DFT results

| formula | case | theory | remark | result |
|---|---|---|---|---|
| cyclo[CCCHCHCH] adsorbed on Ni/Si-terminated NiSi(111) precovered with 13.0 Si per nm² | in-plane cell area 1.16 nm² | rev-vdW-DF2 | this method missed its lab check on clean surfaces; an adsorbed state may be short-lived | change in E$_{ads}$ with respect to the pristine surface (positive = less strongly bound) 0.16 eV |
| bare Pd(111) | removal of one surface atom as Pd(g), 0.79 nm² cell | rev-vdW-DF2//r²SCAN+rVV10 | not checked against measurements; an upper bound; its electronic state is in doubt; r2SCAN+rVV10's magnetism here may be an artefact | E$_{rem}$, lowest value among the sites found, any ligands sourced from the surface 4.99 eV |
| P21/c HfO$_2$ with 3.12% of the cations replaced by Ba, charge-balanced by O vacancies at 1.56% site concentration | in-plane lattice fixed to the polar phase's (001) plane at -2% biaxial strain, most stable orientation of this phase, one Hf$_{31}$BaO$_{63}$ special quasirandom structure | r²SCAN+rVV10 | not checked against measurements | shortest axis of the pseudocubic unit cell 4.919 angstrom; intermediate pseudo-cubic cell parameter 5.148 angstrom; longest pseudocubic axis 5.337 angstrom |
| Ta solutes at the symmetric Σ3 (111)[1$\bar{1}$0] tilt boundary in bcc Mo | solute in place of Mo, solute density per area 2.91 nm⁻² | PBEsol + Landauer transport | the same calculation in r2SCAN missed its lab check on pure metals' clean boundaries; the solute hardly binds there; the solute's site lies off the boundary plane; may not be converged | increase in resistance-area product over the clean boundary 0.013 fΩ m²; area-specific resistance 0.785 fΩ m²; mean electron reflectance 49.6 %; Landauer conductance divided by cross-sectional area 0.6313 ×10¹⁵ S/m² |
| antipolar Pbca phase of Hf$_{0.5}$Zr$_{0.5}$O$_2$ with Sr substituted on 9.38% of the cation sites and 4.69% of the O sites vacant for charge compensation | zero stress, one Zr$_{15}$Hf$_{14}$Sr$_3$O$_{61}$ special quasirandom structure (SQS) | LDA | not checked against measurements | shortest axis of the pseudocubic unit cell 5.001 angstrom; intermediate pseudo-cubic cell parameter 5.103 angstrom; longest pseudocubic axis 5.228 angstrom |
| S substituting for Al at the metastable form of the coincidence interface of NiAl(110) with N-terminated wurtzite AlN(000-1) | 0.93 nm² of interface per solute atom, surface cell ratio 8:11, relative rotation 12.4°, residual AlN strain 3.7% / -2.7% | PBEsol | the same calculation in r2SCAN missed its lab check; an idealized interface, with no sites tried inside the AlN; the clean interface may be only metastable; the conductor would break within itself first; the fracture surfaces are metastable | Rice-Wang change in cleavage work per impurity atom (negative when embrittling), impurity left on the NiAl side of the cleaved interface -1.49 eV |
| gas-phase dissociative ionization e⁻ + Ta(NEt)Br3 → Ta(NEt)Br2⁺ + Br + 2 e⁻ | - | PBE0-D3(BJ)//ωB97X-D3(BJ) | not checked against measurements | thermochemical threshold E$_{th}$(0 K) 11.82 eV |
| gas-phase abstraction Rh(cod)Cp + OH → Rh(cyclo[CH2CH2CHCHCH2CHCHCH])Cp + H2O | cod: 1,5-cyclooctadiene | transition-state theory with Eckart tunneling on PBE0-D3(BJ)//ωB97X-D3(BJ) | not checked against measurements | common logarithm of the high-pressure limiting rate coefficient in cm³ molecule⁻¹ s⁻¹ at 100 °C -13.7; common logarithm of the high-pressure limiting rate coefficient in cm³ molecule⁻¹ s⁻¹ at 200 °C -13.6; common logarithm of the high-pressure limiting rate coefficient in cm³ molecule⁻¹ s⁻¹ at 300 °C -13.5; common logarithm of the high-pressure limiting rate coefficient in cm³ molecule⁻¹ s⁻¹ at 400 °C -13.3 |
| aqueous cleavage of the Hf-N bond of Hf(NH2)3-NHHf(NH2)3 (a cluster model of a nitrogen-rich nitride of Hf) by H3PO4 | explicit solvation by 3 further H2O, 1 mol dm⁻³ etchant, mechanism in which the metal first coordinates the new ligand | PBE0-D3(BJ)/SMD//B3LYP-D4 | this method missed its lab check; another path, with a much lower barrier, may be taken instead; the metal has fewer neighbors than in many solids, so may react far more easily than its film; the metal may hold too few waters; ωB97M-V's barriers on metals are below measured ones; forms with a further bridge, which can be much lower, were left out | activation free energy at 25 °C (largest rise from the reactants or any earlier minimum) 73.5 kJ/mol; log10 of the Eyring rate constant per bond (s⁻¹) at 25 °C and 1 M etchant -0.1 |
| a-In$_2$O$_3$ | In atom (bonded to 6 O; 3.84 Å from the defect) at interstitial H (charge +1; as a hydroxyl; nearest metals In at 2.9 Å, In at 2.9 Å, In at 2.9 Å, In at 3.1 Å and In at 3.1 Å) | r2SCAN | such values missed their lab check, which had only other elements; a learned potential made the glass | quadrupole coupling constant C_Q of ¹¹⁵In 208 MHz; asymmetry parameter of the nuclear quadrupole interaction 0.70 |
| gas-phase reaction SnH2I2 → SnHI2 + H | - | r²SCAN-D4//PBE0-D3(BJ) | - | enthalpy of bond dissociation at 298 K 270.7 kJ/mol |
| wurtzite Al0.75Sc0.25N with La on 8.33% of the cation sites | (0001) film at 0% biaxial strain, one quasi-random Al32Sc12La4N48 cell | LDA | the same calculation in r2SCAN+rVV10 missed its lab check | ε$_{xx}$^∞ (x ⊥ c) 5.75; ε$_∞$ parallel to c 5.91 |